{"compound": "Si(110) surface with each topmost Si atom bonded to one H atom", "system": "etch step (*Si)(*SiH)2SiH + CF2(g) → (*Si)(*SiH)SiH-CF2-*SiH (CF2 inserting into the Si-Si chain bond), simulation cell of 1.25 nm²", "method": "r²SCAN+rVV10", "ZPE correction to the activation energy from the adsorbed state [eV]": 0.04, "zero-point energy difference, transition state minus isolated reactants [eV]": 0.07, "zero-point vibrational energy (ZPVE) correction to the pre-reaction adsorption energy [eV]": 0.02, "ZPE correction to the reaction energy (separated reactants → product) [eV]": 0.11}
{"compound": "Si monolayer on Ge(001)-(2×1), bare except at the reaction site", "system": "reaction H* + H* → H2(g) (recombinative desorption) at neighbouring atoms of two dimers in one row (Si-H and Si-H), A = 2.56 nm² per surface cell", "method": "r²SCAN+rVV10", "remark": "a bare dimer is flat rather than buckled in some state", "ZPE correction to the barrier [eV]": -0.10}
{"compound": "bare Ru(0001)", "system": "reaction AlCl3 → AlCl2* + Cl* (dissociative adsorption), 1.01 nm² cell", "method": "r²SCAN+rVV10", "zero-point energy correction to the activation energy from the adsorbed state [eV]": -0.01, "zero-point vibrational contribution to the energy of the activated complex, relative to the separated reactants [eV]": 0.00, "zero-point vibrational energy (ZPVE) correction to the adsorption energy of the reactant before it reacts [eV]": 0.01, "zero-point energy correction to the reaction energy from the separated reactants to the product [eV]": 0.01}
{"compound": "SiO2(101) surface (α-cristobalite) bearing 4.9 OH/nm² as single silanols", "system": "reaction O-SiH2I* + H2O + H2O → O-SiH2(OH)* + HI + H2O (co-reactant's ligand exchange; following O-H* + SiH2I2 → O-SiH2I* + HI; the grafted Si is bonded to one O of the surface), A = 1.63 nm² per surface cell", "method": "r²SCAN+rVV10", "zero-point correction to the activation barrier (from an intermediate) [eV]": -0.11, "zero-point vibrational contribution to the energy of the activated complex, relative to the separated reactants [eV]": 0.27, "zero-point correction to the co-adsorption energy of both molecules before reaction [eV]": 0.22, "ΔE_ZPE of the overall reaction, from separated reactants to separated products [eV]": -0.07}
{"compound": "β-Si3N4(0001) with 6.0 NH2 and 6.0 NH per nm²", "system": "etch step (*N)2(*NH)GeF + HF(g) + H2O(g) → (*N)2GeF2···*NH2 + H2O(g) (HF adding across the Ge-N back bond (to *NH), with H2O as the proton's relay; Ge in place of the reacting Si atom), 1.50 nm² cell", "method": "r²SCAN+rVV10", "ZPE correction to the activation energy from the adsorbed state [eV]": -0.12, "zero-point energy difference, transition state minus isolated reactants [eV]": 0.07, "zero-point correction ΔE_ZPE to the adsorption energy of the co-adsorbed reactant pair [eV]": 0.19, "ZPE contribution to the overall reaction energy (reactants and products both separated) [eV]": 0.14}
{"compound": "hydrogen-terminated Ge(001)-2×1 surface", "system": "reaction SiH4(g) + H* → SiH3* + H2(g) (exchange with a surface group; the molecule's Si atom gives one of its own H atoms to the leaving group, and takes the surface's) at a surface Ge atom, A = 2.56 nm² per surface cell", "method": "r²SCAN+rVV10", "zero-point energy correction to the activation energy from the adsorbed state [eV]": -0.13, "zero-point vibrational contribution to the energy of the activated complex, relative to the separated reactants [eV]": -0.09, "zero-point vibrational energy (ZPVE) correction to the adsorption energy of the reactant before it reacts [eV]": 0.04, "ΔE_ZPE of the overall reaction, from separated reactants to separated products [eV]": -0.09}
{"compound": "AlN(10-10), with one NH2 on each top Al and one H on each top N", "system": "reaction N-H* + AlBr3 → N-AlBr2* + HBr (first ligand exchange), 0.93 nm² cell", "method": "r²SCAN+rVV10", "zero-point energy correction to the activation energy from the adsorbed state [eV]": -0.01, "zero-point vibrational contribution to the energy of the activated complex, relative to the separated reactants [eV]": 0.05, "zero-point vibrational energy (ZPVE) correction to the adsorption energy of the reactant before it reacts [eV]": 0.05, "ΔE_ZPE of the overall reaction, from separated reactants to separated products [eV]": -0.14}